Computed values

DFT (PBE) run on ZnCdMgTe3 in P3m1 finished: Debye temperature from elastic constants = 181.5 K
GFN1-xTB (tight binding) run on MoNbS4 in P-6m2, uniaxial [11-20] strain of -1% finished: mean atomic volume = 16.9 A^3/atom
vdW-DF-cx run on CdZnAl4O8 in F-43m finished: m_e* = 0.31 m_0
rVV10 run on ordered Sn0.5Ge0.5Se in Pmc2_1, uniaxial [100] strain of -3% finished: strain energy = 3.444 meV/atom, axial stress under uniaxial loading (tensile positive) = -1.375 GPa
DFT (PBE) run on Bi7Pt4Sb in R3 finished: a-axis lattice constant = 9.538 Å, c-axis length = 11.96 Å, ρ = 12.51 g/cm3, average nearest-neighbour interatomic distance = 2.782 Å, shortest bond length from Pt to its first coordination sphere = 2.719 Å, distance from Pt to its farthest first-shell neighbor = 2.872 Å
r2SCAN+D3(BJ) run on TaIrTe4 in Pmn21, -1% biaxial strain in the (001) plane finished: strain energy = 2.358 meV/atom, average of the two in-plane principal stresses (tension taken as positive) = -1.430 GPa
PET-MAD-S 1.6 (machine-learned potential) run on B2 ScMg, uniaxial [110] strain of -1% finished: strain energy = 0.564 meV/atom, axial stress under uniaxial loading (tensile positive) = -0.771 GPa
rev-vdW-DF2 run on NaFeO2 in R-3m, spins ferromagnetic finished: net magnetic moment μ = 0.25 μ_B/atom